perovskite strontium tin oxide [Pnma, #62], gap: G0W0, wavelength: 589, thickness: 500 / r2SCAN+rVV10 with independent particles and G0W0's gap, at 589 nm / refractive index n at 589 nm (below the direct band gap): 1.92 / Δn at 589 nm (for hν < direct Eg): 0.011
Ba₅C₂O₁₀Sr [C2, #5], gap: HSE06, wavelength: 589, thickness: 500 / r2SCAN with independent particles and HSE06's gap, at 589 nm / refractive index n at 589 nm (below the direct band gap): 1.89 / Δn at 589 nm (for hν < direct Eg): 0.016
magnesium disulfate (MgS₂O₇) [P2₁, #4], gap: G0W0, wavelength: 589, thickness: 500 / r2SCAN with independent particles and G0W0's gap, at 589 nm / refractive index n at 589 nm (below the direct band gap): 1.49 / Δn at 589 nm (for hν < direct Eg): 0.007
rubidium potassium oxide (RbKO) [P4/nmm, #129], gap: HSE06, wavelength: 589, thickness: 500 / r2SCAN with independent particles and HSE06's gap, at 589 nm / refractive index n at 589 nm (below the direct band gap): 1.80 / Δn at 589 nm (for hν < direct Eg): 0.040
BiSb3O8 [C2], gap: HSE06, wavelength: 589, thickness: 500 / r2SCAN+rVV10 with independent particles and HSE06's gap, at 589 nm / refractive index n at 589 nm (below the direct band gap): 2.23 / Δn at 589 nm (for hν < direct Eg): 0.106
Tb2O3 [C2/m], gap: HSE06, wavelength: 589, thickness: 500 / PBE with independent particles and HSE06's gap, at 589 nm (remark: 4f levels left out) / refractive index n at 589 nm (below the direct band gap): 2.05 / Δn at 589 nm (for hν < direct Eg): 0.043
potassium monoferrite (KFeO₂) [Pna2₁, #33], gap: own, wavelength: 589, thickness: 500 / r2SCAN+U with independent particles and r2SCAN+U's gap, at 589 nm / refractive index n at 589 nm (below the direct band gap): 2.01 / Δn at 589 nm (for hν < direct Eg): 0.020
rubidium tribromide (RbBr₃) [I4/mcm, #140], gap: HSE06, wavelength: 589, thickness: 500 / r2SCAN+rVV10 with independent particles and HSE06's gap, at 589 nm / refractive index n at 589 nm (below the direct band gap): 2.60 / Δn at 589 nm (for hν < direct Eg): 1.338
Ni7O8 [Fm-3m], gap: HSE06, wavelength: 589, thickness: 500 / r2SCAN+U with independent particles and HSE06's gap, at 589 nm / refractive index n at 589 nm (below the direct band gap): 2.51 / Δn at 589 nm (for hν < direct Eg): 0.001
CaEu4Br4F6 [I4/mmm], gap: HSE06, wavelength: 589, thickness: 500 / r2SCAN with independent particles and HSE06's gap, at 589 nm / refractive index n at 589 nm (below the direct band gap): 1.83 / Δn at 589 nm (for hν < direct Eg): 0.065
yttrium indium chloride (YIn₃Cl₆) [P2₁, #4], gap: G0W0, wavelength: 589, thickness: 500 / r2SCAN+rVV10 with independent particles and G0W0's gap, at 589 nm / refractive index n at 589 nm (below the direct band gap): 2.02 / Δn at 589 nm (for hν < direct Eg): 0.081
lead mercury fluoride (Pb₂HgF₆) [P31c, #159], gap: HSE06, wavelength: 589, thickness: 500 / PBEsol with independent particles and HSE06's gap, at 589 nm / refractive index n at 589 nm (below the direct band gap): 1.97 / Δn at 589 nm (for hν < direct Eg): 0.020
potassium thorium fluoride (K₅Th₂F₁₃) [Amm2, #38], gap: HSE06, wavelength: 589, thickness: 500 / r2SCAN with independent particles and HSE06's gap, at 589 nm / refractive index n at 589 nm (below the direct band gap): 1.49 / Δn at 589 nm (for hν < direct Eg): 0.003
YBeScO4 [Pnma], gap: HSE06, wavelength: 589, thickness: 500 / r2SCAN with independent particles and HSE06's gap, at 589 nm / refractive index n at 589 nm (below the direct band gap): 1.89 / Δn at 589 nm (for hν < direct Eg): 0.055
gadolinium oxide fluoride (GdOF) [I4/m, #87], gap: HSE06, wavelength: 589, thickness: 500 / r2SCAN with independent particles and HSE06's gap, at 589 nm / refractive index n at 589 nm (below the direct band gap): 1.63 / Δn at 589 nm (for hν < direct Eg): 0.069
dirubidium peroxide (Rb₂O₂) [Immm, #71], gap: G0W0, wavelength: 589, thickness: 500 / r2SCAN+rVV10 with independent particles and G0W0's gap, at 589 nm / refractive index n at 589 nm (below the direct band gap): 1.59 / Δn at 589 nm (for hν < direct Eg): 0.117
double perovskite AlH₆K₂Na, gap: HSE06, wavelength: 589, thickness: 500 / r2SCAN with independent particles and HSE06's gap, at 589 nm / refractive index n at 589 nm (below the direct band gap): 1.77 / Δn at 589 nm (for hν < direct Eg): 0.000
magnesiochromite (magnesium chromite), gap: HSE06, wavelength: 589, thickness: 500 / r2SCAN+U with independent particles and HSE06's gap, at 589 nm / refractive index n at 589 nm (below the direct band gap): 2.02 / Δn at 589 nm (for hν < direct Eg): 0.003
potassium actinium tin oxide (KAcSn₂O₆) [I4̄2m, #121], gap: HSE06, wavelength: 589, thickness: 500 / r2SCAN+rVV10 with independent particles and HSE06's gap, at 589 nm / refractive index n at 589 nm (below the direct band gap): 2.00 / Δn at 589 nm (for hν < direct Eg): 0.011